DFT results

1. Pb4SSe2Te in C2/m: HSE06 hybrid DFT calculated smallest direct gap 0.811 eV